Calculated properties

Calculations on Zn5S4Te (I-4m2) with DFT (PBEsol) yield a heat of formation of -0.69 eV atom⁻¹.
Calculations on Mg4ZnO5 (C2/m) with DFT (PBEsol) yield a heat of formation of -2.54 eV atom⁻¹.
Calculations on V4SnN2O (P-6m2) with OFR2 yield a heat of formation of -1.13 eV atom⁻¹.
With DFT (PBEsol), we obtain for BaPd2Sb (R-3m) a heat of formation of -0.74 eV atom⁻¹.
Calculations on KAuCl2 (P63/mmc) with rSCAN (remark: doubtful: it includes the strain energy of another functional's geometry) yield a heat of formation of -1.22 eV atom⁻¹.
Calculations on Sn2PtSe6 (P-3m1) with DFT-LDA (remark: doubtful: it relaxed to a cell whose proportions differ from the given one's by over 8%) yield a heat of formation of -0.36 eV atom⁻¹.
Calculations on VMnGa (I4mm) with DFT-LDA yield a heat of formation of -0.27 eV atom⁻¹.
With RPA@r2SCAN, we obtain for barium titanate (R-3) a heat of formation of -3.21 eV atom⁻¹. In the lab, BaTiO3 (P4mm) shows a formation enthalpy of -1659.8 kJ/mol (298 K).
Calculations on molybdenum diboride (Pmmn) with BEEF-vdW yield a heat of formation of -0.34 eV atom⁻¹. As measured, MoB2 (hexagonal, P6/mmm) has a formation enthalpy of -96.2 kJ/mol, or -0.332 eV/atom (298 K).
With r2SCAN-L, we obtain for SrPd2GeP (I4mm) a heat of formation of -0.76 eV atom⁻¹.
Calculations on V2CrFe (Fm-3m) with HSE06 hybrid DFT yield a heat of formation of 0.28 eV atom⁻¹.
Calculations on TiIrAg2 (P4/mmm) with r2SCAN meta-GGA yield a heat of formation of -0.07 eV atom⁻¹.